formula, symmetry, case, method, result
K2AgBi, Cmcm, element: Ag, "r2SCAN+rVV10, harmonic", square root of the one-axis MSD of silver atoms at 298 K calculated with the r²SCAN functional 0.171 Å
Cr5O6, Cmmm, -, r2SCAN+U, volume 10.6 Å³ per atom
Ca2RhAu, Fm-3m, -, DFT-r2SCAN, net spin moment 0.00 μ_B/atom
SrCa2CdPb2, P-3m1, -, DFT-r2SCAN, volume 30.5 Å³ per atom